1. SrCa2Ag2Al7 [R-3m], (10-11) surface, ending in half a plane of Sr over Al: r2SCAN surface energy σ 1.0 J/m2
2. tetragonal CaCu₂Si₂(103) surface [I4/mmm, tetragonal], top layer Cu, then Si: r2SCAN Δz of surface Cu (positive away from the slab center) -0.35 Å
3. rhombohedral Sr₄AgF₁₀(011̄8) surface [R3̄m, rhombohedral], top layer F, then F and Sr, from the bulk band edges: r2SCAN electron affinity 5.8 eV
4. trigonal SrCd₂Sb₂(101̄1) surface [P3̄m1, trigonal], top layer Cd, then Sb: r2SCAN+rVV10 surface energy σ 0.5 J/m2
5. rhombohedral NaCd₄P₃ [R3̄m, rhombohedral], vacancy-mediated Na self-diffusion, ion charge: 1, path: the easiest that leads in all three directions: r2SCAN on a learned potential's paths 3D migration barrier 1.59 eV
6. zircon-type ZrSiO₄ [I4₁/amd, tetragonal], Ni hopping between interstitial positions, q=+2, unpaired electrons: 2: r2SCAN migration barrier Em in the [0 0 1] direction 0.79 eV, three-dimensional diffusion barrier (upper limit) 2.48 eV
7. monoclinic Ti₂Te₃(100) surface [P2₁/m, monoclinic], top layer Te, then Ti: r2SCAN+rVV10 work function Φ 4.7 eV
8. ScPtSn [P-62c], (0001) surface, ending in Sc3Pt over Pt and, on the other side, ending in Pt over 3 Sn: r2SCAN averaged surface energy E_surf 1.49 J/m2, average of the principal surface stresses (mean of both faces, tension positive) 0.5 N/m
9. La3TlC [Pm-3m], (111) surface, ending in C over La3Tl and, on the other side, ending in La3Tl over C: r2SCAN averaged surface energy E_surf 0.95 J/m2, average of the principal surface stresses (mean of both faces, tension positive) 0.9 N/m
10. TiRuO4 [Cmmm], (110) surface, ending in O over Ru: r2SCAN work function Φ 5.6 eV
11. B19 TiAu [Pmma, orthorhombic], v_Au×, gold chemical potential at its upper limit: r2SCAN defect formation energy 2.4 eV
12. monoclinic Zr₂SeS₃ [C2/m, monoclinic], v_Zr, 4i site at (0.25, 0, 0.63): r2SCAN+rVV10 with HSE06 band edges (remark: further charges may be stable) (0/+2) defect level above the top of the valence band 0.43 eV, (0/+2) defect level below the bottom of the conduction band 0.91 eV, (-2/0) defect level above the top of the valence band 0.97 eV, (-2/0) defect level below the bottom of the conduction band 0.37 eV, (-4/-2) defect level above the top of the valence band 1.13 eV, (-4/-2) defect level below the bottom of the conduction band 0.21 eV
13. monoclinic HfO2 [P21/c], F on O's site next to Mg on Hf's site: HSE06 μ_spin(q = -1) 0 μ_B
14. monoclinic HfZr₅N₅(001) surface [C2/m, monoclinic], top layer Zr, then ZrN and, on the other side, top layer ZrN, then ZrN and HfN: r2SCAN averaged surface energy E_surf 2.30 J/m2, average of the principal surface stresses (mean of both faces, tension positive) 1.4 N/m
15. triclinic SrSiO₃ [P1̄, triclinic], v_Si, most favourable growth environment for this defect, position 2i, (x, y, z) = (0.38, 0.66, 0.71): r2SCAN with HSE06 band edges (remark: further charges may be stable) defect formation energy E^f for a mid-gap Fermi level 3.71 eV
16. tetragonal Ca₃Fe₂O₅Br₂ [I4/mmm, tetragonal]: r2SCAN+U+rVV10 calculated monolayer band gap 2.66 eV, calculated smallest direct gap of the isolated layer 2.68 eV
17. α-Mg₂V₂O₇(101̄) surface, top layer O, then O, O and MgV, from the bulk band edges: r2SCAN ionization potential (IP) 8.2 eV
18. trigonal Dy₂O₃ [P3̄m1, trigonal], Mg_Dy: HSE06 (remark: further charges may be stable; 4f levels left out) (-1/+1) defect level above the top of the valence band 0.73 eV, (-1/+1) defect level below the bottom of the conduction band 5.02 eV
19. monoclinic Mg₂Ti₃O₈(100) surface [C2/m, monoclinic], top layer Mg, then 4 O: r2SCAN scalar surface stress ½ Tr f (positive if tensile) -3.0 N/m
20. monoclinic Ba₃ScBi₃(010) surface [P2₁/c, monoclinic], top layer Bi, then Ba, a half layer of Ba, a half layer of Ba and ScBi₂, from the bulk band edges: r2SCAN+rVV10 ionization potential (IP) 3.5 eV
21. triclinic AgS₂O₆F₂ [P1̄, triclinic]: r2SCAN+rVV10 energy of exfoliation 11.3 meV/Å^2, exfoliation energy 23 meV per atom, ionization potential (IP) of the isolated layer 7.87 eV, electron affinity (EA) of a single layer 7.03 eV
22. CoCr2Se4 [C2/m], (20-1) surface, ending in Se over Cr, from the bulk band edges: r2SCAN ionization potential (IP) 5.4 eV
23. Cu2CdSiSe4 [Pmn21], Li on Cd's site: HSE06 acceptor ionization energy (-1/0) 0.07 eV, (-1/0) defect level below the bottom of the conduction band 1.50 eV
24. CaGa2S4 [Fddd], La on Ca's site, site 8a at 0.12 0.12 0.12: r2SCAN with HSE06 band edges (remark: further charges may be stable) unpaired electron count at charge +1 0.00, unpaired electron count at charge 0 1